## TiSiO4 (Cmmm), -0.5% biaxial strain in the (001) plane
DFT (PBE) results
lowest zone-centre optic mode frequency (negative when imaginary): 42.88 1/cm

## Ge2Si (Imm2, orthorhombic)
Tersoff (force field) results
lowest zone-centre optic mode frequency (negative when imaginary): 141.2 1/cm

## Y2InAs3 (P-6m2, hexagonal)
PET-MAD-S 1.6 (machine-learned potential) results
lowest zone-centre optic mode frequency (negative when imaginary): 46.44 1/cm

## SnMoTe4 (P2/m, monoclinic)
DFT-LDA results
lowest zone-centre optic mode frequency (negative when imaginary): 51.02 1/cm

## RbLaPb2O6 (P4/mmm)
MACE-MPA-0 (machine-learned potential) results
lowest zone-centre optic mode frequency (negative when imaginary): -71.54 1/cm

## cubic silicon nitride
r2SCAN meta-GGA results
lowest zone-centre optic mode frequency (negative when imaginary): 319.6 1/cm
average high-frequency dielectric constant: 4.904
experiment: Si3N4 (amorphous): electronic permittivity = 3.8

## Mg2PbAsBr3 (P4/mmm)
PET-OMat-S (machine-learned potential) results
lowest zone-centre optic mode frequency (negative when imaginary): -60.74 1/cm

## HfZrGe2O8 (P-4m2, tetragonal), keeping the HfZrTi2O8 lattice
DFT (PBEsol) results
lowest zone-centre optic mode frequency (negative when imaginary): 60.33 1/cm
average high-frequency dielectric constant: 4.380
mean long-wavelength refractive index: 2.093
linear birefringence (e-ray index minus o-ray index): 0.015

## hexabromodisilane (C2/m, monoclinic), shear strain of +2.25% between the [100] and [010] directions
rev-vdW-DF2 results
lowest zone-centre optic mode frequency (negative when imaginary): 22.14 1/cm

## Li4SnO4 (P-1, triclinic)
MACE-MPA-0 (machine-learned potential) results
lowest zone-centre optic mode frequency (negative when imaginary): 103.4 1/cm

## cubic cesium cadmium chloride
PET-OMAD-S (machine-learned potential) results
lowest zone-centre optic mode frequency (negative when imaginary): 46.91 1/cm

## Ge5Si3 (P3m1), +2.4% uniaxial strain along [1-100]
PET-MAD-S 1.6 (machine-learned potential) results
lowest zone-centre optic mode frequency (negative when imaginary): 53.74 1/cm

## Al3PSb2 (I-4m2)
RPBE results
lowest zone-centre optic mode frequency (negative when imaginary): 64.43 1/cm

## wurtzite indium arsenide, +2% [1-100] uniaxial strain, lateral dimensions fixed
GFN1-xTB (tight binding) results
lowest zone-centre optic mode frequency (negative when imaginary): 20.37 1/cm

## InGa2Sb3 (I-4m2, tetragonal), -1.2% (100) biaxial strain
r2SCAN meta-GGA results
lowest zone-centre optic mode frequency (negative when imaginary): 43.84 1/cm

## neodymium monosulfide (Fm-3m, cubic), +2.4% [001] uniaxial strain, lateral dimensions fixed
CHGNet 0.3.0 (machine-learned potential) results
lowest zone-centre optic mode frequency (negative when imaginary): 148.8 1/cm

## alpha-LiH2N (I-4, tetragonal), -3% (110) biaxial strain
DFT (PBEsol) results
lowest zone-centre optic mode frequency (negative when imaginary): 95.46 1/cm
average high-frequency dielectric constant: 2.869
mean long-wavelength refractive index: 1.694

## CaHBr (P4/nmm)
revPBE+D3(BJ) results
remark: doubtful: it relaxed to a cell whose proportions differ from the given one's by over 8%
lowest zone-centre optic mode frequency (negative when imaginary): 102.8 1/cm

## cubic perovskite STO
LAK results
lowest zone-centre optic mode frequency (negative when imaginary): -97.58 1/cm

## CaPbTi2O6 (Pmm2, orthorhombic)
SevenNet-0 (machine-learned potential) results
lowest zone-centre optic mode frequency (negative when imaginary): 76.29 1/cm

## Sc3SnC (Pm-3m)
DFT (PBE) results
lowest zone-centre optic mode frequency (negative when imaginary): 142.2 1/cm

## Cs2HgSe (Fm-3m, cubic)
DFT (PBEsol) results
lowest zone-centre optic mode frequency (negative when imaginary): 37.80 1/cm
average high-frequency dielectric constant: 6.720
mean long-wavelength refractive index: 2.592
linear birefringence (e-ray index minus o-ray index): 0.000

## CaZn2N2 (P-3m1, trigonal)
PET-OMAD-S (machine-learned potential) results
lowest zone-centre optic mode frequency (negative when imaginary): 151.9 1/cm

## zinc-blende GaAs (F-43m), +3% uniaxial strain along [110], other dimensions held
SevenNet-0 (machine-learned potential) results
lowest zone-centre optic mode frequency (negative when imaginary): 208.2 1/cm